Within HSE06 hybrid DFT, interstitial H in a non-crystalline In-Sn-Zn mixed oxide (In:Sn:Zn = 3:1:2 by moles of metal) (E$_F$ − E$_{CBM}$ = 0, Δμ = 0 with respect to ½H$_2$) (remark: a learned potential made the glass; not checked against measurements) is found to have a standard deviation across samples of the minimum formation energy over all sites, charge +1 of 0.10 eV and a SD over samples of E$_f$ at the most stable site (q = -1, hydride only at q = -1) of 0.09 eV.